Simulation summary

Task: estimate the GGA-PBEsol result for Mg2Cd5Te7 (Imm2, orthorhombic).
Answer: E_f -0.51 eV atom⁻¹